Ti3Ru2Cu (P4/mmm); SG4; average DOS within approximately ±0.2 eV of the Fermi level: 0.712 states/eV per atom